Calculated properties

Crystal; Method; Reacting Ta-H bond length in reactant 1 [Å]; Mayer bond order (MBO) of the reactive Ta–H bond in the first reactant; net charge on the Ta atom in reactant 1 by Hirshfeld partitioning [e]
the gas-phase abstraction TaH3Cp2 + Cl → TaH2Cp2 + HCl; ωB97X-D3(BJ); 1.77; 0.92; 0.25